{"compound": "corundum (alumina)", "system": "La-O pair (La_Al–Oᵢ), charge +1, spin 1/2, about C1 symmetry, nucleus: La with 11 O at 2.12 to 3.04 Å, part of the defect, 2.56 Å from the atom with the most spin", "method": "HSE06", "remark": "the isotropic part lacks core polarization", "principal ¹³⁹La hyperfine value (smallest in size) [MHz]": -20.4, "principal ¹³⁹La hyperfine value (middle in size) [MHz]": -21.3, "principal ¹³⁹La hyperfine value (largest in size) [MHz]": -24.3}
{"compound": "hexagonal lanthanum oxide", "system": "substitutional Co on the La site (CoLa), charge -2, spin 1, about C1 symmetry, nucleus: La with 7 O at 2.36 to 2.74 Å and 1 Co at 3.08 Å, 3.08 Å from the atom with the most spin", "method": "HSE06", "remark": "hardly checked against measurements for such a metal; the isotropic part lacks core polarization", "principal ¹³⁹La hyperfine value (smallest in size) [MHz]": -3.40, "principal ¹³⁹La hyperfine value (middle in size) [MHz]": -3.83, "principal ¹³⁹La hyperfine value (largest in size) [MHz]": -5.28}